Computed values

GGA-PBEsol gives zirconium nitride (10-10) in P6₃/mmc, #194 (11.0 Å thick film) a WF of 4.00 eV. Measurements on ZrN (Fm-3m) find a work function of 3.9 eV.
r2SCAN meta-GGA gives MgAg₃ (100) in I4/mmm, #139 (6.1 Å thick film) a WF of 4.02 eV.
RPBE predicts that the (11-20) surface of Zr2RuFeSe2 in R3m (8.4 Å film) (remark: doubtful) has a WF of 3.03 eV.
DFT-LDA predicts that a 2D form of Zr₂S₂SeTe in Pm, #6 (1 monolayer) has a WF of 5.18 eV.
WC predicts that a neutral vacancy on the Sb sublattice (V_Sb) in a sheet of aluminum antimonide (36-atom supercell) (remark: doubtful) has a WF of 4.03 eV.
vdW-DF-C09 gives Fe₂CoNi (110) in P4/mmm, #123 (6.8 Å thick film) a WF of 4.55 eV.
GGA-PBEsol predicts that the (010) surface of TaNbW2Mo2 in Amm2 (9.0 Å film) has a WF of 4.69 eV.
GGA-PBE predicts that the (11-20) surface of LaAl2Ge2 in P-3m1 (6.5 Å film) has a WF of 3.63 eV.